Simulation summary

Crystal & Space group & System & Method & Remark & ¹⁷⁷Hf A-tensor eigenvalue of smallest magnitude [MHz] & ¹⁷⁷Hf A-tensor eigenvalue of intermediate magnitude [MHz] & ¹⁷⁷Hf principal hyperfine coupling constant (largest in magnitude) [MHz] \\
\hline
o-HfO₂ & Pca2₁ & In-for-Hf substitution, charge +1, spin 1, about C1 symmetry, nucleus: Hf with 7 O at 2.03 to 2.18 Å, 3.16 Å from the atom with the most spin & HSE06 hybrid DFT & a lower, rearranged state exists; the electron may be partly the host's own; the isotropic part lacks core polarization & -13.5 & -14.4 & -14.8 \\
HfO₄Zr & Pc & Au-for-Hf substitution, polar orthorhombic phase, Hf and Zr in alternate (001) planes, charge 0, spin 1/2, about C1 symmetry, nucleus: Hf with 7 O at 2.05 to 2.25 Å, 4.56 Å from the atom with the most spin & HSE06 hybrid DFT & hardly checked against measurements for such a metal; the isotropic part lacks core polarization & -1.35 & -2.52 & -2.59 \\